α-quartz SiO2 (space group P3221), B on Si's site next to B on Si's site, charge -1, spin 1/2, about C1 symmetry, nucleus: Si with 4 O at 1.59 to 1.63 Å, 3.42 Å from the atom with the most spin; r²SCAN on HSE06 geometries; Voronoi atomic spin population ρ: 0.000 electrons
Si, S at a substitutional site adjacent to an interstitial Cl atom, charge 0, spin 1/2, about Cs symmetry, nucleus: Si with 4 Si at 2.35 to 2.36 Å, 5.61 Å from the atom with the most spin, mean of 2 alike; DD-PBE0 on HSE06 geometries; Voronoi atomic spin population ρ: 0.018 electrons
4H-SiC, F-on-C substitution adjacent to an interstitial F atom, 4H polytype, charge +1, spin 1/2, on the quasi-cubic site of C, about C1 symmetry, nucleus: F with 2 Si at 1.76 to 1.82 Å, part of the defect, 1.82 Å from the atom with the most spin; hybrid DFT (HSE06) (remark: probably depends on the cell's size); Voronoi atomic spin population ρ: 0.032 electrons; site-projected net spin of s character (PAW sphere): 0.008 electrons; net p-electron spin within the atom's projector augmented-wave sphere: -0.001 electrons
monoclinic HfO₂ (space group P2₁/c), Hf self-interstitial, charge -1, spin 1/2, about C1 symmetry, nucleus: Hf with 7 O at 2.12 to 2.28 Å and 1 Hf at 2.65 Å, 2.65 Å from the atom with the most spin; PBEsol on HSE06 geometries; Voronoi atomic spin population ρ: 0.175 electrons
beta-Si₃N₄, Ti-on-Si substitution adjacent to a N vacancy, charge -3, spin 1, on the N site with 3 Si at a mean 1.74 Å, about Cs symmetry, nucleus: Si with 3 N at 1.79 to 1.84 Å and 1 Ti at 2.48 Å, 2.48 Å from the atom with the most spin, mean of 2 alike; hybrid DFT (HSE06) (remark: the ground state is unsure); Voronoi atomic spin population ρ: 0.107 electrons; site-projected net spin of s character (PAW sphere): -0.013 electrons; net p-electron spin within the atom's projector augmented-wave sphere: 0.008 electrons; atomic d spin population ρd (PAW sphere): 0.016 electrons